{"formula": "sinoite (Si₂N₂O)", "case": "N(O) defect, charge +1, Cs symmetry", "xc": "HSE06 at r2SCAN's lattice", "⟨d(N–Si)⟩ over 2 Si neighbors of the defect N [angstrom]": 1.773}
{"formula": "diamond cubic Si", "sg": "Fd3̄m", "case": "N(Si)-Al(Si) complex, charge -1, Cs symmetry", "xc": "RPBE at r2SCAN's lattice", "mean N–Si distance over 2 neighbors of the defect N atom in a 64-site cell with one k-point [angstrom]": 1.832, "length of the Al–N bond at the defect center in a supercell of 64 lattice sites with single-k-point sampling [angstrom]": 1.967}